Simulation summary

PBE+SOC gives a two-dimensional crystal of platinum diselenide (PtSe₂) (+3% biaxial strain in its plane) an ionization energy of 5.6 eV.

DFT (PBE) gives a two-dimensional crystal of Si₂AsP (remark: doubtful) an ionization energy of 5.6 eV.

DFT (PBE) gives a sheet of SnPtSe4 an ionization energy of 5.6 eV.

SCAN gives a two-dimensional crystal of molybdenum disulfide (MoS₂) an ionization energy of 6.2 eV.